First-principles data

r²SCAN+rVV10 predicts that monoclinic P21/c ZrO2 doped with 6.25% Ce on the cation sites (+2% biaxial strain relative to the polar phase's (001) plane, lowest-energy orientation for this phase, one Zr30Ce2O64 SQS cell) has an effective coordination of Ce atoms of 6.7, an average bond length of Ce of 2.250 Å, an effective coordination of Zr atoms of 6.7, an average bond length of Zr of 2.143 Å, an effective coordination of O atoms of 3.4 and an average bond length of O of 2.150 Å.
r²SCAN+rVV10 gives the nonpolar orthorhombic Pbcn polymorph of HfO2 at an Ce cation fraction of 6.25% (+2% biaxial strain relative to the polar phase's (001) plane, lowest-energy orientation for this phase, one Hf30Ce2O64 SQS cell) an effective coordination of Ce atoms of 5.9, an average bond length of Ce of 2.259 Å, an effective coordination of Hf atoms of 5.9, an average bond length of Hf of 2.110 Å, an effective coordination of O atoms of 2.9 and an average bond length of O of 2.116 Å.
r²SCAN+rVV10 predicts that Hf0.5Zr0.5O2:Ce (Pca2₁, Ce on 6.25% of cation sites) ((001) film, +2% biaxial strain, one Hf15Zr15Ce2O64 SQS) has an effective coordination of Ce atoms of 6.7, an average bond length of Ce of 2.281 Å, an effective coordination of Hf atoms of 6.6, an average bond length of Hf of 2.146 Å, an effective coordination of Zr atoms of 6.6 and an average bond length of Zr of 2.158 Å.